1. (Mg, Hf) co-doped layered hexagonal Al0.75Sc0.25N with 4.17% Mg and 4.17% Hf on the cation sites, layers held flat, unstressed, disorder represented by a single Al32Sc12Hf2Mg2N48 quasirandom cell: r2SCAN+rVV10 average AIM (Bader) charge of Al 2.51 e, average AIM (Bader) charge of Hf 2.35 e, average AIM (Bader) charge of Sc 1.88 e, average AIM (Bader) charge of Mg 1.70 e, average AIM (Bader) charge of N -2.31 e
2. (Ca, Hf) co-doped layered hexagonal AlN with 16.7% Ca and 16.7% Hf on the cation sites, layers held flat, in-plane lattice fixed to that of wurtzite (0001) at -1% biaxial strain, one Al32Ca8Hf8N48 special quasirandom structure: r2SCAN+rVV10 average AIM (Bader) charge of Al 2.50 e, average AIM (Bader) charge of Ca 1.38 e, average AIM (Bader) charge of Hf 2.32 e, average AIM (Bader) charge of N -2.29 e
3. cubic zinc-blende AlN with 8.33% of the cations substituted by Sr and 8.33% by Ti, unstressed, disorder represented by a single Al40Sr4Ti4N48 quasirandom cell: r2SCAN+rVV10 average AIM (Bader) charge of Al 2.48 e, average AIM (Bader) charge of Ti 2.02 e, average AIM (Bader) charge of Sr 1.41 e, average AIM (Bader) charge of N -2.36 e